Computed values

Within r2SCAN+rVV10, a C atom (in C3H9Si; bonded to 3 H and Si; one of 3 alike) of reacted SiMe3(OMe) (split into C3H9Si (on O) and CH3O (on Zr)) on pristine monoclinic ZrO2(-111) (adsorbed at a surface density of 0.75 × 10¹⁴ per cm²) (remark: other products may be lower) is found to have an interatomic distance between bonded C and H atoms of 1.09 Å, an interatomic distance between bonded C and Si atoms of 1.87 Å and a z coordinate relative to the highest non-hydrogen atom of the slab without adsorbate of 2.3 Å.

A C atom (in C3H8O2Ti; bonded to 3 H and C; one of 2 alike) of the adsorbed product of the step (O)2Ti(OiPr)2* + H2O → (O)2Ti(OH)(OiPr)* + iPrOH (earlier: Ti(OiPr)4 binds at O-H and loses OiPr as iPrOH, then the grafted group loses OiPr as iPrOH to another O-H) on (001)-oriented anatase TiO2 after surface hydroxylation (4.7 × 10¹⁴ terminal OH groups/cm²) (adsorbed at a surface density of 0.78 × 10¹⁴ per cm²) was studied in r2SCAN+rVV10 (remark: the real surface's full reconstruction is left out; the product may have lower forms), where its interatomic distance between bonded C and H atoms equals 1.09 Å, its C–C bond length equals 1.52 Å and its z coordinate relative to the highest non-hydrogen atom of the slab without adsorbate equals 2.6 Å.

A C atom (in C7H9O3Ru; bonded to H, 2 C and Ru; one of 2 alike) of the adsorbed product of the step O-Ru(EtCp)* + O3 → O-Ru(EtCpO3)* (earlier: Ru(EtCp)(dmpd) binds at O-H and loses dmpd as Hdmpd; dmpd = 2,4-dimethylpentadienyl) on hydroxylated α-cristobalite SiO2(101) (single silanols, 4.9 OH/nm²) (adsorbed at a surface density of 0.61 × 10¹⁴ per cm²) was studied in r2SCAN+rVV10 (remark: the product may have lower forms), where its interatomic distance between bonded C and H atoms equals 1.08 Å, its lower end of the C–C bond-length range equals 1.42 Å, its maximum bond distance r_max(C–C) equals 1.51 Å, its interatomic distance between bonded C and Ru atoms equals 2.14 Å and its z coordinate relative to the highest non-hydrogen atom of the slab without adsorbate equals 2.1 Å.

Within r2SCAN+rVV10, a C atom (bonded to 2 H, N and C) of intact adsorbed (3-aminopropyl)triethoxysilane on (0001) surface of ruthenium with every fcc hollow occupied by one hydrogen atom (adsorbed at a surface density of 0.63 × 10¹⁴ per cm²) (remark: at best metastable, as a reacted form is lower) is found to have an interatomic distance between bonded C and H atoms of 1.09 Å, an interatomic distance between bonded C and N atoms of 1.48 Å, a C–C bond length of 1.52 Å and a z coordinate relative to the highest non-hydrogen atom of the slab without adsorbate of 3.3 Å.

A C atom (in C10H29N5Ta; bonded to 2 H and N, and to Si of the surface) of reacted Ta(NMe2)5 (split into C8H23N4Ta (on N and Si), H (on N) and C2H6N (on Si)) on bare β-Si3N4 (0001) surface (adsorbed at a surface density of 0.67 × 10¹⁴ per cm²) was studied in r2SCAN+rVV10 (remark: the surface is metastable, as it has a lower form; other products may be lower), where its interatomic distance between bonded C and H atoms equals 1.10 Å, its interatomic distance between bonded C and N atoms equals 1.46 Å, its C–Si bond length to the surface equals 1.87 Å and its z coordinate relative to the highest non-hydrogen atom of the slab without adsorbate equals 1.3 Å.

Within r2SCAN+rVV10, a C atom (bonded to H, O and 2 C) of intact adsorbed iPrOH on hydroxylated wurtzite ZnO(0001) with a bridging OH density of 5.6 × 10¹⁴ cm⁻² (adsorbed at a surface density of 0.92 × 10¹⁴ per cm²) (remark: the slab has an unscreened polarization field; at best metastable, as a reacted form is lower; a bond of the surface opens) is found to have an interatomic distance between bonded C and H atoms of 1.10 Å, an interatomic distance between bonded C and O atoms of 1.43 Å, a C–C bond length of 1.52 Å and a z coordinate relative to the highest non-hydrogen atom of the slab without adsorbate of 1.6 Å.